Computed values

1. Mn$_2$NiAl$_3$(101) (P4/mmm, no. 123), 8.0 Å thick: MGGAC vacuum work function 4.1 eV
2. HfIrCuAl(110) (F$\bar{4}$3m, no. 216), 4.4 Å thick: r2SCAN-L vacuum work function 4.0 eV
3. Zr$_4$CoPd(101) (P4/mcc, no. 124), 8.3 Å thick: DFT (PBEsol) vacuum work function 3.6 eV
4. MnPt$_3$(0001) (P6$_3$/mmc, no. 194), 4.5 Å thick: HSEsol vacuum work function 5.2 eV
5. Heusler HfPd$_2$Al(110), 9.0 Å thick: DFT (r2SCAN) vacuum work function 4.2 eV
6. SrPtCuAs$_2$(100) (P4/nmm, no. 129), 4.3 Å thick: DFT (r2SCAN) vacuum work function 3.6 eV
7. PdCo2Ta4Se12, sheet: TM vacuum work function 5.1 eV
8. LiYbCu$_2$P$_2$(10$\bar{1}$0) (P$\bar{3}$m1, no. 164), 3.4 Å thick: DFT (PBEsol) vacuum work function 4.4 eV
9. Ta$_2$NbRu$_2$Cu(110) (P4mm, no. 99), 4.3 Å thick: DFT (r2SCAN) vacuum work function 4.4 eV
10. Ni3Sn-type La$_3$Al(0001), 8.1 Å thick: TM vacuum work function 3.3 eV
11. V$_3$W$_3$Mo$_2$(010) (Immm, no. 71), 6.5 Å thick: DFT (r2SCAN) vacuum work function 4.8 eV
12. Cr2Al (P-3m1), (10-10) surface, 7.0 Å film: HISS vacuum work function 3.9 eV
13. MgGa$_2$, (0001) thin film, thickness ≈ 10 Å, Al substituted for the outermost Ga: hybrid DFT (HSE06) vacuum work function 4.4 eV
14. MnPdNiGa (I-4m2), (100) surface, 3.8 Å film: HISS vacuum work function 4.3 eV
15. Pd$_3$Au$_3$Ag(0001) (P6$_3$/m, no. 176), 11.7 Å thick: BEEF-vdW vacuum work function 5.4 eV
16. CoNi$_2$Al$_2$, (001) thin film, slab thickness of about 7 Å, surface indexed in the ordered cell: BLYP vacuum work function 4.5 eV
17. Zr$_2$TiGa$_2$(101) (P4/mbm, no. 127), 11.6 Å thick: hybrid DFT (HSE06) vacuum work function 3.6 eV
18. Co2Ag2Cu (C2/m), (001) surface, 11.0 Å film: DFT (PBEsol) vacuum work function 4.5 eV
19. Ag$_2$CuAl$_2$(11$\bar{2}$0) (R3m, no. 160), 8.6 Å thick: hybrid DFT (HSE06) vacuum work function 4.1 eV
20. Cu3Si (Pm-3m), (311) surface, 9.7 Å film: WC vacuum work function 4.5 eV
21. Mo$_2$AlC(11$\bar{2}$0) (R3m, no. 160), 7.5 Å thick: hybrid DFT (HSE06) vacuum work function 3.8 eV
22. Sc$_6$FeSe$_2$(10$\bar{1}$0) (P$\bar{6}$2m, no. 189), 12.7 Å thick: HISS vacuum work function 3.0 eV
23. BaZnAlSi2 (I-4m2), (100) surface, 6.7 Å film: DFT-LDA vacuum work function 3.6 eV
24. Au$_6$In$_2$Sn(100) (C2/m, no. 12), 6.5 Å thick: DFT (r2SCAN) vacuum work function 4.4 eV
25. Pd$_8$Au$_3$, (100) thin film, ~8 Å thick ({510} of the parent cubic lattice), outermost Pd replaced by Ag: DFT (r2SCAN) vacuum work function 4.8 eV
26. Ti$_5$WCo$_4$(101) (P4/mmm, no. 123), 11.8 Å thick: HISS vacuum work function 3.9 eV
27. KTl(11$\bar{2}$0) (P6$_3$/mmc, no. 194), 10.7 Å thick: DFT (PBEsol) vacuum work function 2.5 eV
28. Ag$_4$Cu$_3$(001) (C2/m, no. 12), 22.6 Å thick: DFT (PBEsol) vacuum work function 4.4 eV
29. ScZrNi$_2$(110) (Fm$\bar{3}$m, no. 225), 6.7 Å thick: DFT (r2SCAN) vacuum work function 3.5 eV
30. LaAu(001) (Pnma, no. 62), 5.9 Å thick: DFT (PBEsol) vacuum work function 2.7 eV
31. Ti$_5$O$_2$, (001) thin film, ~8 Å thick: HISS vacuum work function 2.9 eV
32. La$_2$Zn$_3$Al$_6$(10$\bar{1}$0) (P$\bar{6}$2m, no. 189), 6.7 Å thick: mBEEF vacuum work function 3.8 eV